Calculated properties

compound  system  theory  remark  result
W(110) (clean surface)  ordered monolayer of the carboxylic acid C9H18O2 (R-COOH → RCOO* + ½ H2, R = octyl), packing density 4.72 molecules/nm², 1 per supercell  rev-vdW-DF2  this kind of calculation missed its lab check; such changes were mostly too negative  change in work function on coating -2.27 eV
electron-attachment-induced cleavage of vapor-phase CuHCl into neutral CuCl and the atomic hydrogen anion  -  ωB97M-V//ωB97X-D3(BJ)  not checked against measurements  thermochemical threshold energy at 0 K 0.71 eV
amorphous Si3N4 with 4.3 NH2 and 4.3 NH per nm²  reaction NH2* + aniline → NHPh* + NH3 (surface group's replacement), 1.16 nm² cell  HSE06-D3(BJ)//r²SCAN+rVV10  not checked against measurements; one patch of a glass that a learned potential made  adsorption energy before reaction (negative if bound) -0.99 eV; reaction energy (from the separated reactants to the separated products, at the best site found) -0.55 eV
interstitial O in amorphous In-Ga-Zn-O with an In:Ga:Zn atomic ratio of 2:3:1  at a site where it rests at charge 0 as a peroxide ion, with O bonded to Ga at 2.06 Å, Ga at 2.24 Å, In at 2.28 Å, and O bonded to In at 2.19 Å, In at 2.45 Å  HSE06  a learned potential made the glass; not checked against measurements, and a related check on crystals missed; one site in one model  transition level above valence band (0/-2) 2.00 eV
an O vacancy near the interface of amorphous HfO2 on amorphous InGaZnO4  0.1 Å into the amorphous InGaZnO4 from interface 2, total charge 0, reaction: the O vacancy + H2 → 2 H on its cations  RPBE  one path at one site in one model; not checked against measurements  reverse barrier 0.19 eV
polar orthorhombic (Pca21) Hf0.5Zr0.5O2 with La on 6.25% of the cation sites and compensating vacancies on 1.56% of the O sites  (001) film at -1% biaxial strain, one quasi-random Hf15Zr15La2O63 cell, uniform polarization reversal through the tetragonal structure  PBEsol  not checked against measurements; the tetragonal structure is distorted  switching barrier 54.2 meV per formula unit; energy of the reversed state relative to the start, with the dopants left in place 39.5 meV per formula unit; spontaneous polarization (half the charge switched along c) 49.3 μC/cm²
a Ga dangling bond (backed by two As and one O) near the interface of Al2O3 on Ga-terminated GaAs(001)  0.5 Å into the GaAs from interface 2, the lower cation-terminated (001) face of GaAs against Al2O3  HSE06  one site in one model; this method missed its lab check  isotropic Ga-69 hyperfine coupling of the atom with the most spin (charge state 0) 2638.7 MHz
non-crystalline HfO2 with 6.7 surface OH groups per square nanometer  reaction Hacac → acac* + H* (by O-H scission; Hacac = acetylacetone (enol)), 1.19 nm² supercell  optB88-vdW//r²SCAN+rVV10  r2SCAN+rVV10 missed its lab check on barriers; one patch of a glass that a learned potential made  activation barrier (from the adsorbed state) 0.30 eV; transition-state energy (relative to the separated reactants) -1.15 eV
P42/nmc HfO2 containing 12.5 cation% Gd, 6.25 cation% Si and compensating vacancies on 3.12% of O sites  unstressed, disorder represented by a single Hf26Gd4Si2O62 quasirandom cell  r²SCAN+rVV10  the tetragonal cell is distorted, and is tetragonal only on average  volume per cation site 33.57 Å³
elementary step CH3CHCH2* + * → CH2CHCH2* + H* on Rh(211)  -  rev-vdW-DF2  not checked against measurements  reaction energy (each species adsorbed separately) -0.47 eV
Si(100)-2×1 with the dangling bond of every dimer atom saturated by one F  etch step (*Si)CF3 + HF(g) → *SiF + CHF3(g) (HF breaking the last C-Si back bond; once the site has reacted with 2 F2; C in place of the reacting Si atom), 1.18 nm² surface cell  r²SCAN+rVV10  may include the relief of strain in an etched pit  change in the cell's outward dipole (after the step, with any gaseous product gone, from the surface before the step) 0.00 e Å
Hf0.5Zr0.5O2 (polar orthorhombic Pca2₁) doped with Al on 12.5% of the cation sublattice and charge-balanced by vacancies on 3.12% of O sites  biaxially strained (0%) (111) film, one Hf14Zr14Al4O62 special quasi-random supercell, monodomain state, direction 1 the long axis and direction 3 the polar axis, with P measured from fluorite  r²SCAN+rVV10  not checked against measurements; the polar phase is strongly distorted; a more distorted form of the stress-free polar phase is lower; linear only in small strains  piezoelectric constant d33,f of a clamped film (along its normal) -5.01 pm/V
one Fe atom on free-standing graphene with a divacancy whose 4 rim atoms are replaced by O  where it lands  r²SCAN+rVV10  -  Bader charge of Fe 1.15 e; Hirshfeld moment of Fe 3.39 μB; net spin moment 4 μB; shortest Fe-O distance 1.88 Å; shortest Fe-C distance 1.95 Å
amorphous In-Zn oxide (In:Zn = 1:5)  Zn atom (bonded to 4 O; 1.91 Å from the defect) at an O vacancy holding one H (charge +1; as H on metal; the missing O was bonded to 4 Zn; nearest metals Zn at 1.9 Å, Zn at 2.0 Å, Zn at 2.0 Å, Zn at 2.8 Å and Zn at 3.1 Å)  LAK on r²SCAN geometries  such values missed their lab check; a learned potential made the glass; the sign means little, as η is near 1  quadrupole coupling C_Q of ⁶⁷Zn 15.7 MHz
(110) facet of CuCl  ligand transfer Cl* + Hacac → acac* + HCl, which hands acac to a top Cu atom (originally bonded to 3 Cl), 1.60 nm² surface cell  HSE06-D3(BJ)//r²SCAN+rVV10  not checked against measurements; the product has a lower form; the whole slab distorted, so it may not be the real surface  reaction energy (from the separated reactants to the separated products) 1.66 eV; desorption energy of the gaseous product 0.42 eV
P4mm BaTiO3(001) ferroelectric capacitor with RuO2-terminated SrRuO3(001) top and bottom electrodes in short circuit  17 cation planes thick, ending in BaO, cubic perovskite SrRuO3 strained to fit the film, abrupt single-domain model, with Pb in place of all the outermost cations at its top interface, polarized toward the top interface  HSE06 band edges on the r²SCAN+rVV10 line-up  this method missed its lab check; sensitive to spin  electron barrier (interface that the polarization points away from) 1.48 eV; electron barrier (interface that the polarization points toward) 0.75 eV; hole barrier (interface that the polarization points away from) 1.83 eV; hole barrier (interface that the polarization points toward) 2.57 eV
α-cristobalite SiO2(101) surface with a single-silanol density of 4.9 nm⁻²  reaction O-AlMe(OiPr)* + NH3 → O-Al(NH2)(OiPr)* + CH4 (co-reactant's ligand exchange; following O-H* + AlMe2(OiPr) → O-AlMe(OiPr)* + CH4; the grafted Al is bonded to one O and one OH of the surface), 1.63 nm² surface cell  ωB97M-V//r²SCAN+rVV10  not checked against measurements  adsorption energy before reaction (negative if bound) -0.79 eV; reaction energy (from the separated reactants to the separated products) -0.65 eV; reaction energy (from the separated reactants to the separated products, at the best site found) -0.90 eV; reaction energy (from the separated reactants to the adsorbed products, before desorption) -0.82 eV; desorption energy of the gaseous product 0.17 eV
interstitial H near the Si3N4/Si(001) interface  depth 1.0 Å in Si (interface 1), bonded to 1 N in charge state +1 and to 1 Si in charge state -1  TASK  one site in one model; a metastable level in HSE06; the same calculation in HSE06 missed its lab check  transition level above valence band of Si (+1/0) 0.74 eV; transition level above valence band of Si (0/-1) 0.23 eV
a-Al2O3-coated a-In3GaZn2O8  O atom (bonded to 1 H at 0.97 Å, 1 Al at 1.96 Å and 2 In at 2.19 to 2.46 Å; bonded to the added H; 0.5 Å into the amorphous Al2O3 from the interface) at interstitial H (charge +1; 1.2 Å into the amorphous Al2O3 from the interface) in a stack  r²SCAN ΔSCF on HSE06 geometries  atoms' shifts narrowly missed their lab check; one small model of the interface; includes a wider rearrangement of the stack  core-level O 1s binding-energy shift (relative to the same atom without the defect) 2.10 eV
dissociative ionization of gas-phase MoO(OH) by electron impact to give Mo(OH)⁺ + O + 2e⁻  -  ωB97M-V//ωB97X-D3(BJ)  not checked against measurements; unsure, as CCSD(T) disagrees  thermochemical threshold energy at 0 K 13.90 eV
gas-phase reaction SiH2Br2 + NH3 → SiHBr2(NH2) + H2  -  ωB97M(2)//PBE0-D3(BJ)  not checked against measurements; the barrier from the reactants' complex may be much higher  activation enthalpy at 298 K (one step, from separated reactants) 150.6 kJ/mol
dissociation of [Zn(H2PO4)(H2O)5]⁺ into [Zn(HPO4)(H2O)5] and H⁺ in aqueous solution  ligand, in any protonation state: phosphate  LC-ωPBE-D3(BJ)/SMD//B3LYP-D4 with no outer waters and a literature proton hydration energy  the same calculation in ωB97M-V/SMD missed its lab check; the method's mean absolute error on like measurements is 4.1 log units  pKa at 25 °C 5.6
substitutional As at the Co site 2.1 Å below the Al/Co-terminated CoAl(110) surface  -  rev-vdW-DF2  this method missed its lab check on pure metals; metastable, as a structure with a displaced host atom lies over 1 eV lower  substitution energy (As taken from gaseous AsH3 minus 3/2 H2, Co returned to ferromagnetic solid Co) 1.06 eV; segregation energy (from the like site 4.1 Å deep, negative if this site is favored) -1.16 eV
WZ GaN(0001) between Mo-terminated MoN(0001) plates with no voltage across them  8 cation planes thick, NiAs-type MoN strained to fit the film, single domain  r²SCAN+rVV10  this method missed its lab check; an interface reacted; carriers spilled into the film in r2SCAN+rVV10, so barriers and fields reflect a pinned band edge, not the interface; includes any change in the interface's bonding  change in the electron barrier on polarization switching (pointing away from the electrode minus toward it) -0.60 eV; change in the electron barrier on polarization switching (pointing away from the electrode minus toward it, scaled to a thick film) -0.58 eV; effective screening length -0.019 Å
an As dangling bond (backed by one As, one Ga and one In) with added Cl near the interface of Al2O3 on As-terminated In0.5Ga0.5As(001)  0.9 Å into the In0.5Ga0.5As from interface 1, the upper As-terminated (001) face of In0.5Ga0.5As against Al2O3  HISS  one site in one model; the site was built around H, so may be tight; a lower structure may be missing; the passivant doesn't stay bonded at the defect; the defect moves or rebonds away from this site; not checked against measurements  passivation reaction energy (negative if exothermic) exchanging atoms with Cl2 molecules (Fermi level at mid-gap of In0.5Ga0.5As) -1.85 eV; passivation reaction energy (negative if exothermic) from HCl, releasing 1/2 H2 (Fermi level at mid-gap of In0.5Ga0.5As) -0.83 eV
the gas-phase dissociative ionization e⁻ + NEtMe → NEt + CH3⁺ + 2 e⁻  parent molecule: ethylmethylaminyl radical  PBE0-D3(BJ)//ωB97X-D3(BJ)  not checked against measurements  thermochemical threshold energy at 0 K 13.10 eV
elementary step PF2O* + * → PF2* + O* on Ir(111)  -  optB88-vdW//rev-vdW-DF2  not checked against measurements  reaction energy (each species adsorbed separately) 0.51 eV
wurtzite AlN with 8.33% Be and 8.33% Ti on the cation sublattice  zero external stress, random alloy modelled by one Al40Be4Ti4N48 SQS, no domain walls  HSE06  not checked against measurements  piezoelectric constant e33 1.77 C/m²; piezoelectric constant e31 -0.51 C/m²; piezoelectric constant e15 -0.21 C/m²; piezoelectric constant e31,f of a clamped film -1.15 C/m²
gas-phase dissociative electron attachment e⁻ + GeMe3(NHtBu) → GeMe3⁻ + NHtBu  -  ωB97M-V//ωB97X-D3(BJ)  not checked against measurements  thermochemical threshold energy at 0 K 2.31 eV
amorphous indium-gallium oxide (1:1 In:Ga)  Ga atom (neighbours O at 1.83, 1.84 and 1.92 Å; nearest metal Ga at 3.22 Å; 1.9 Å from the defect) with the most spin in its sphere at an O vacancy (charge +1; the missing O was bonded to 3 Ga; nearest metals Ga at 1.9 Å, Ga at 2.2 Å, Ga at 2.2 Å, Ga at 3.3 Å and In at 3.3 Å)  r²SCAN  a learned potential made the glass; it may ionize in a larger cell; this form is never the stable one in HSE06  net s spin on the atom (in its PAW sphere) 0.095 electrons; net p spin on the atom (in its PAW sphere) 0.083 electrons; net d spin on the atom (in its PAW sphere) 0.008 electrons
acid hydrolysis of the In–N bond in the InN cluster model InCl2(H2O)-NH2 by aqueous H3O⁺  hydrolysis in 1 M etchant with 3 extra explicit solvent waters  LC-ωPBE-D3(BJ)/SMD//B3LYP-D4  this method missed its lab check; the metal has fewer neighbors than in many solids, so may react far more easily than its film; the metal may hold too few waters; ωB97M-V's barriers on metals are below measured ones  Gibbs energy barrier at 25 °C (largest rise from the reactants or any minimum reached first) 63.5 kJ/mol; log10 of the Eyring rate per bond in s⁻¹ (25 °C, 1 mol/L of etchant) 1.7
gas-phase dissociative ionization e⁻ + GaMe2(dmp) → GaMe(dmp) + CH3⁺ + 2 e⁻  dmp: 3-dimethylaminopropyl  r²SCAN-D4//ωB97X-D3(BJ)  not checked against measurements  thermochemical threshold energy at 0 K 13.20 eV